| Compound | System | Method | Remark | Result |
|---|---|---|---|---|
| clean TiC(100) surface | ordered monolayer of the thiol C12H26S (R-SH → RS* + ½ H2, R = dodecyl) | BEEF-vdW on rev-vdW-DF2 geometries | this kind of calculation missed its lab check | grafting density σ with minimum energy per molecule (σ = 3.57, 4.29 or 5.36) 3.57 molecules/nm² |
| baddeleyite-type HfO$_{2}$ | Lu incorporated on the Hf sublattice paired with Sn incorporated on the Hf sublattice, charge +1, spin 1, about C1 symmetry, nucleus: O with 3 Hf at 2.14 to 2.21 Å and 1 O at 2.26 Å, 4.52 Å from the atom with the most spin | HSE06 | - | ¹⁷O principal hyperfine coupling constant (smallest in magnitude) 19.8 MHz; ¹⁷O principal hyperfine coupling constant (middle by magnitude) 20.1 MHz; oxygen-17 hyperfine interaction tensor eigenvalue farthest from zero -123 MHz; core-polarisation term of the isotropic ¹⁷O HFCC 40.9 MHz |
| clean Si(001)-2×1 | band of the bend of SiH bonded to three Si (the lower in wavenumber of 2 such; one mode per cell) at the reacting site after the step BH3(g) → BH2* + H* (at the two atoms of one dimer (bare Si and bare Si)), 2.4 nm² cell | rev-vdW-DF2 | not checked against measurements; the product may have lower forms | infrared intensity per cell for polarization perpendicular to the surface 0.3 km/mol |
| 4H-SiC | B incorporated on the Si sublattice paired with Mg incorporated on the Si sublattice, 4H polytype, charge +1, spin 1, on the quasi-cubic site of Si and the quasi-cubic site of Si, about C1 symmetry, nucleus: C with 3 Si at 1.85 to 1.87 Å and 1 Mg at 2.21 Å, 3.36 Å from the atom with the most spin | r2SCAN on HSE06 geometries | - | N↑ − N↓ in the atom's Voronoi cell 0.333 electrons |
| amorphous Ga-Zn-O with Ga:Zn = 1:2 | Zn atom (bonded to 4 O; 2.85 Å from the defect) at interstitial H (charge -1; as H on metal; nearest metals Zn at 1.6 Å, Zn at 1.7 Å, Ga at 2.5 Å, Zn at 2.9 Å and Zn at 2.9 Å) | LAK on r2SCAN geometries | such values missed their lab check; a learned potential made the glass; usually not the lowest form at this charge; includes a lasting rearrangement of the glass | C_Q(⁶⁷Zn) 24.8 MHz |
| one Ta atom on free-standing pristine monolayer 1H-MoS2, at 4% biaxial tension | - | rev-vdW-DF2 on r2SCAN+rVV10 geometries | the same calculation in r2SCAN+rVV10 missed its lab check | adsorption energy at the most stable site, relative to the isolated atom (positive = bound) 5.38 eV |
| reaction CH3C(CH2)CH2* → tmm* + H* on Hf/N-terminated HfN(100) | tmm: trimethylenemethane | optB88-vdW//rev-vdW-DF2 | the same calculation in rev-vdW-DF2 missed its lab check | forward barrier E$_{a}$,fwd, referenced to the adsorbed reactant 1.27 eV |
| α-cristobalite SiO$_{2}$(101) surface with 4.9 single silanol groups per nm² | band of the bend of OH bonded to Si (mixed with the Si-O stretch of OH bonded to Hf and Si; motion of the slab's own bonds; one mode per cell) at the reacting site after the step O-Hf(OMe)3* + H2S → O-Hf(OMe)2(SH)* + MeOH (earlier: Hf(OMe)4 monomer binds at O-H and loses OMe as MeOH), cell covering 1.6 square nanometres | PBEsol | such values missed their lab check in r2SCAN+rVV10; the product may have lower forms; less sure, as it couples to atoms that were held | wave number (harmonic) 843 cm⁻¹ |